[DFT (r2SCAN)] palladium tetrafluoride (PdF4) in Fdd2, +0.8% biaxial strain in the (001) plane: maximum distance from Pd to its first-shell neighbors = 2.027 angstrom, ε_⊥ (normal to the (001) plane) = -1.138 %
[DFT (r2SCAN)] LaO10Pd4Y3 in Pm, -1.2% biaxial strain in the (001) plane: maximum distance from Pd to its first-shell neighbors = 2.054 angstrom, ε_⊥ (normal to the (001) plane) = 1.439 %
[DFT (r2SCAN)] PdAgO2 in Pmmm, +1% biaxial strain in the (001) plane: maximum distance from Pd to its first-shell neighbors = 2.011 angstrom, ε_⊥ (normal to the (001) plane) = -0.949 %
[DFT (r2SCAN)] CoCuPd8 in Cmmm: maximum distance from Pd to its first-shell neighbors = 2.791 angstrom
[r2SCAN+D3(BJ)] Br6PdSe2 in P-1, at 3 GPa: maximum distance from Pd to its first-shell neighbors = 2.453 angstrom, relative volume change = -14.29 %
[DFT (r2SCAN)] AuPd4 in Immm, +1% biaxial strain in the (010) plane: maximum distance from Pd to its first-shell neighbors = 2.916 angstrom, ε_⊥ (normal to the (010) plane) = -1.712 %
[DFT (r2SCAN)] Au4PdSn in C2/m, +1.5% biaxial strain in the (010) plane: maximum distance from Pd to its first-shell neighbors = 3.073 angstrom, ε_⊥ (normal to the (010) plane) = -2.297 %
[DFT (r2SCAN)] ZrPd3Au2 in Cmmm, -1% biaxial strain in the (001) plane: maximum distance from Pd to its first-shell neighbors = 2.927 angstrom, ε_⊥ (normal to the (001) plane) = 1.197 %
[DFT (r2SCAN)] PdTi5 in Cmmm, +2% uniaxial strain along [100]: maximum distance from Pd to its first-shell neighbors = 2.757 angstrom, average strain perpendicular to the loading direction = -0.771 %
[DFT (r2SCAN)] YPd in Cmcm: maximum distance from Pd to its first-shell neighbors = 2.999 angstrom
[DFT (r2SCAN)] IrO4Pd in Cmmm, +0.75% biaxial strain in the (001) plane: maximum distance from Pd to its first-shell neighbors = 2.040 angstrom, ε_⊥ (normal to the (001) plane) = -0.551 %
[DFT (r2SCAN)] Pd2B in Pnnm, +2% uniaxial strain along [001]: maximum distance from Pd to its first-shell neighbors = 2.124 angstrom, average strain perpendicular to the loading direction = -0.659 %
[DFT (r2SCAN)] Cs3Pd2RbTe4 in C2, at 4 GPa: maximum distance from Pd to its first-shell neighbors = 2.641 angstrom, relative volume change = -12.42 %
[DFT (r2SCAN)] MgPd5 in Cmmm, -1.2% biaxial strain in the (001) plane: maximum distance from Pd to its first-shell neighbors = 2.808 angstrom, ε_⊥ (normal to the (001) plane) = 1.639 %
[rVV10] palladium diselenide (PdSe2) in P2_1/c, -1% biaxial strain in the (001) plane: maximum distance from Pd to its first-shell neighbors = 2.515 angstrom, ε_⊥ (normal to the (001) plane) = 2.324 %
[DFT (r2SCAN)] Ca2NiPdZn in Imm2, at 20 GPa: maximum distance from Pd to its first-shell neighbors = 2.818 angstrom, relative volume change = -17.98 %